Computed values

Within r²SCAN, Ti$_{4}$NiC$_{2}$ [Cmcm] is found to have a formation energy per atom of -0.72 eV per atom.
Cs3CaNp3S8 [R-3m] was studied in r²SCAN+rVV10, where its Ca 3d partial density of states at the Fermi level per eV per Ca atom equals 0.017, its Np 6d partial density of states at the Fermi level per eV per Np atom equals 0.066, its Np 5f partial density of states at the Fermi level per eV per Np atom equals 1.16 and its S 3p partial density of states at the Fermi level per eV per S atom equals 0.030.
Within HSE06, Fr$_{2}$Ni$_{3}$Se$_{4}$ [Fmmm] is found to have a theoretical bandgap energy of 1.96 eV.
Within r²SCAN, HfIn [C2/m] is found to have a density of states at the Fermi level with spin-orbit coupling of 0.51 per eV per atom.
Within r²SCAN+U, Rb2Mn2(SO4)3 [P213] is found to have a number of electrons in occupied 4p states per Rb atom of 6.0, an occupied Rb 4p band centre relative to the VBM of -9.27 eV, a number of electrons in occupied 3d states per Mn atom of 5.1, an occupied Mn 3d band centre relative to the VBM of -1.74 eV, a number of electrons in occupied 3p states per S atom of 1.2 and an occupied S 3p band centre relative to the VBM of -6.97 eV.
K2BaNpTe4 [P2/m] was studied in r²SCAN+rVV10, where its formation energy per atom equals -1.43 eV per atom.
Sr$_{2}$GeS$_{4}$ [Ama2] was studied in r²SCAN+rVV10, where its electron effective mass along c equals 0.49 m_e, its electron effective mass m$_{e}$* along the a direction equals 0.61 m_e and its electron effective mass along b equals 0.79 m_e.
BaY$_{2}$Te$_{4}$ [Cmcm] was studied in HSE06, where its theoretical bandgap energy equals 1.07 eV.